Calculated properties

Calculations on ZnPb4S2Se3 in I-4m2 (on the lattice of ZnHg4S2Se3) with PBEsol yield a computed E_gap of 0.00 eV. Calculations on Co2IrW in #63 ((010) in-plane biaxial strain of -0.8%) with PBEsol+DMFT yield a largest persistent d-electron local moment in the paramagnet of 0.241 Bohr magnetons, a highest instantaneous on-site magnetic moment of the d electrons of 1.461 Bohr magnetons and a quasiparticle mass enhancement of 1.406.